Simulation summary

Within RPBE//r²SCAN+rVV10, the reaction O-H* + O-SiCl3* → (O)2SiCl2* + HCl (later ligand exchange; following O-H* + SiCl4 → O-SiCl3* + HCl; the grafted Si is bonded to one O of the surface) on OH-terminated α-cristobalite SiO<sub>2</sub>(101), 4.9 single SiOH/nm² (1.63 nm² cell) (remark: not checked against measurements) is found to have a reaction energy including product desorption of 0.11 eV, an energy of reaction to the adsorbed products (desorption not included) of 0.15 eV and an E<sub>des</sub> of the gaseous product of -0.04 eV. CH<sub>3</sub>OH* → CH<sub>2</sub>OH* + H* on Rh(211) precovered with 1.7 hfac nm⁻² (1.78 nm² cell, hfac: hexafluoroacetylacetonate) was studied in r²SCAN+rVV10//rev-vdW-DF2 (remark: not checked against measurements; the layer has a lower arrangement that the search missed; the search may have missed a lower arrangement of the layer; the slab's lower magnetic state isn't used), where its ΔE<sub>r</sub> (each adsorbed species calculated separately) equals -0.12 eV.